First-principles data

1. YCdGe (P6₃/mmc): PET-OMat-S (machine-learned potential) volume per atom 22 Å³/atom
2. BaAlSiH (P3m1): DFT-PBEsol volume per atom 20 Å³/atom
3. Lu (P63/mmc): DFT-PBEsol (remark: without LO-TO splitting) highest Γ-point phonon frequency 127 cm⁻¹
4. purple plague (AuAl₂) (Fm-3m), +1.6% equibiaxial strain in (110): DFT-PBEsol lowest q = 0 optical phonon frequency ν_opt (minus sign if imaginary) 217.0 cm⁻¹, electron-phonon coupling constant λ 0.340, average distance an electron travels between collisions at 300 K 18.09 nm